First-principles data

## Mg4Al3 (C2/m)
r²SCAN results
average Bader charge of Mg: 1.40 e
average Bader charge of Al: -1.87 e

## Rb2YOsO6 (Fm-3m)
r²SCAN results
average Bader charge of Rb: 0.84 e
average Bader charge of Y: 2.24 e
average Bader charge of Os: 2.79 e
average Bader charge of O: -1.12 e

## V2Te3 (C2/m, monoclinic)
r2SCAN+rVV10 results
average Bader charge of V: 1.10 e
average Bader charge of Te: -0.73 e

## BiCrTaO6 (Cmm2, orthorhombic)
r2SCAN+U results
average Bader charge of Bi: 2.33 e
average Bader charge of Cr: 1.94 e
average Bader charge of Ta: 3.01 e
average Bader charge of O: -1.21 e

## BaPd5Bi3 (Cmcm)
r²SCAN results
average Bader charge of Ba: 1.34 e
average Bader charge of Pd: -0.38 e
average Bader charge of Bi: 0.19 e

## Y2Ir2Si2C (C2/m)
r²SCAN results
average Bader charge of Y: 1.72 e
average Bader charge of Ir: -1.26 e
average Bader charge of Si: 0.09 e
average Bader charge of C: -1.10 e

## Sr2Ru2Ge2N (C2/m, monoclinic)
r²SCAN results
average Bader charge of Sr: 1.39 e
average Bader charge of Ru: -0.23 e
average Bader charge of Ge: -0.55 e
average Bader charge of N: -1.23 e

## C15 Laves phase CeMg2
r²SCAN results
average Bader charge of Ce: 0.75 e
average Bader charge of Mg: -0.38 e

## PdPt8Cu2 (C2/m, monoclinic)
r²SCAN results
average Bader charge of Pd: 0.16 e
average Bader charge of Pt: -0.13 e
average Bader charge of Cu: 0.44 e

## Cr3(PO4)2 (P-1, triclinic)
r2SCAN+U results
average Bader charge of Cr: 1.52 e
average Bader charge of P: 3.88 e
average Bader charge of O: -1.54 e

## Ra2CaUO6 (C2/m, monoclinic)
r²SCAN results
average Bader charge of Ra: 1.63 e
average Bader charge of Ca: 1.58 e
average Bader charge of U: 2.91 e
average Bader charge of O: -1.29 e

## Y4MgAg3 (Pmmm)
r²SCAN results
average Bader charge of Y: 1.45 e
average Bader charge of Mg: -0.29 e
average Bader charge of Ag: -1.84 e

## Fe5Co3 (I4/mmm)
r²SCAN results
average Bader charge of Fe: 0.15 e
average Bader charge of Co: -0.26 e

## SrLa14Y (P4/mmm)
r²SCAN results
average Bader charge of Sr: 0.89 e
average Bader charge of La: -0.05 e
average Bader charge of Y: -0.15 e

## cubic perovskite RbNiF3
r2SCAN+U results
average Bader charge of Rb: 0.90 e
average Bader charge of Ni: 1.50 e
average Bader charge of F: -0.80 e

## Zn3Fe2Al4O12 (C2/m, monoclinic)
r2SCAN+U results
average Bader charge of Zn: 1.34 e
average Bader charge of Fe: 1.92 e
average Bader charge of Al: 2.58 e
average Bader charge of O: -1.52 e

## MgTaMn4 (F-43m)
r²SCAN results
average Bader charge of Mg: 1.57 e
average Bader charge of Ta: 0.36 e
average Bader charge of Mn: -0.48 e

## ordered Hf0.5Ti0.5P (P63mc, hexagonal)
r²SCAN results
average Bader charge of Hf: 1.76 e
average Bader charge of Ti: 1.52 e
average Bader charge of P: -1.64 e

## Sc3PdC (Imma, orthorhombic)
r²SCAN results
average Bader charge of Sc: 1.58 e
average Bader charge of Pd: -2.40 e
average Bader charge of C: -2.34 e

## TlMgAlCl6 (P312, trigonal)
r2SCAN+rVV10 results
average Bader charge of Tl: 0.80 e
average Bader charge of Mg: 1.74 e
average Bader charge of Al: 2.47 e
average Bader charge of Cl: -0.84 e

## CsRb2EuF6 (C2/m, monoclinic)
r²SCAN results
average Bader charge of Cs: 0.92 e
average Bader charge of Rb: 0.91 e
average Bader charge of Eu: 2.26 e
average Bader charge of F: -0.83 e

## MgIn2 (Immm, orthorhombic)
r²SCAN results
average Bader charge of Mg: 1.38 e
average Bader charge of In: -0.69 e

## MgAl (Cmcm, orthorhombic)
r²SCAN results
average Bader charge of Mg: 1.44 e
average Bader charge of Al: -1.44 e

## BaZnGa2Sn (Imm2, orthorhombic)
r²SCAN results
average Bader charge of Ba: 1.23 e
average Bader charge of Zn: -0.20 e
average Bader charge of Ga: -0.33 e
average Bader charge of Sn: -0.36 e